{"formula": "interface model of monoclinic HfO₂(001) on a-SiO₂", "case": "Hf atom (bonded to 1 H at 2.00 Å and 7 O at 2.06 to 2.31 Å; bonded to the added H; 4.1 Å into the monoclinic HfO2 from the interface) at interstitial H (charge -1; 4.5 Å into the monoclinic HfO2 from the interface) in a stack", "xc": "HSE06", "remark": "one small model of the interface", "IAO-derived net atomic charge q(Hf) in the ground state [e]": 1.44}
{"formula": "amorphous HfO2 on amorphous Al2O3", "case": "Hf atom (bonded to 6 O at 2.08 to 2.76 Å and 1 Al at 3.09 Å; 2.1 Å from the defect's centre; 0.4 Å into the amorphous HfO2 from the interface) at an O vacancy (charge -2; 0.5 Å into the amorphous Al2O3 from the interface) in a stack", "xc": "HSE06", "remark": "one small model of the interface", "IAO-derived net atomic charge q(Hf) in the ground state [e]": 1.16}
{"formula": "HfSiO4 on Si(001)", "case": "Hf atom (bonded to 6 O at 2.03 to 2.18 Å; 6.1 Å into the amorphous HfSiO4 from the interface) in a stack", "xc": "HSE06", "remark": "one small model of the interface", "IAO-derived net atomic charge q(Hf) in the ground state [e]": 1.66}
{"formula": "amorphous SiO₂ capped with amorphous Hf₀.₅Zr₀.₅O₂", "case": "Hf atom (bonded to 6 O at 1.95 to 2.18 Å; 0.2 Å into the amorphous Hf0.5Zr0.5O2 from the interface) in a stack", "xc": "HSE06", "remark": "one small model of the interface", "IAO-derived net atomic charge q(Hf) in the ground state [e]": 1.59}